Simulation summary

compound	symmetry	case	functional	remark	result
Sr3SSe2	P-3m1	+0.5% uniaxial strain along [1-100]	HSE06+BSE	-	589 nm refractive index with excitonic contributions included 2.468
ordered Ba0.5Ca0.5InN	Imma, orthorhombic	-	DFT-r2SCAN	-	crystallographic density Dx 5.654 g cm⁻³; average nearest-neighbor distance ⟨dNN⟩ 2.226 angstrom; lattice parameter along the a axis 5.428 angstrom; b-axis lattice constant 5.684 angstrom; c-axis lattice parameter 16.56 angstrom; mean bond length between the Ca site and its 5 nearest neighbours 2.708 angstrom
CdSnSe	P3m1	-	DFT (LDA)	-	bulk modulus B 53 GPa
NbF4 (niobium tetrafluoride)	I4/mmm, tetragonal	+2% [100] uniaxial strain, lateral dimensions fixed	r2SCAN+rVV10	-	lowest zone-centre optic mode frequency (negative when imaginary) 51.00 cm⁻¹
CdIn2O6Si	R3, rhombohedral	-	DFT-r2SCAN	-	crystallographic density Dx 6.763 g cm⁻³; average nearest-neighbor distance ⟨dNN⟩ 1.913 angstrom; lattice parameter along the a axis 5.308 angstrom; c-axis lattice parameter 14.07 angstrom; mean bond length between the Si site and its 6 nearest neighbours 1.821 angstrom
Al5Ga	Cmmm	-	DFT-r2SCAN	-	crystallographic density Dx 3.525 g cm⁻³; average nearest-neighbor distance ⟨dNN⟩ 2.802 angstrom; lattice parameter along the a axis 4.064 angstrom; b-axis lattice constant 12.06 angstrom; c-axis lattice parameter 3.933 angstrom; mean bond length between the Ga site and its 12 nearest neighbours 2.840 angstrom
Ba2IrO6Zn	Fm-3m, cubic	biaxial ε∥ = -2%, (001) plane	DFT-PBEsol	not the ground state	V/N 12.8 Å³/atom
CdGaInSe2Te2	C2, monoclinic	-	DFT-PBEsol	-	bulk modulus B 30 GPa